DFT results

crystal  symmetry  system  theory  remark  result
Ge  -  Bi–Ga complex (Bi_Ge–Ga_Ge), most stable geometry for each charge state  r2SCAN  -  elastic dipole P at charge 0, with Pij = P δij (positive for expansion of the host) 7.4 eV
zinc-blende GaSb  F-43m  Si on Sb's site, in its lowest form at each charge  r2SCAN  not checked against measurements  principal value of the isotropic elastic dipole tensor, P, for q = -1 and EF = E_VBM (positive = expansive) -5.7 eV
GaAs  -  He in an interstitial position, in the lowest-energy configuration along its migration path  HSE06  the same calculation in r2SCAN missed its lab check  elastic dipole P at charge 0, with Pij = P δij (positive for expansion of the host) 1.9 eV
zinc-blende GaP  F-43m  Sb on Ga's site, in its lowest form at each charge  DD-r²SCAN  not checked against measurements  elastic dipole P at charge 0, with Pij = P δij (positive for expansion of the host) 10.3 eV
zincblende BAs  -  Ru in an interstitial position, in the lowest-energy configuration along its migration path  HSE06  not checked against measurements  elastic dipole P at charge 0, with Pij = P δij (positive for expansion of the host) 14.2 eV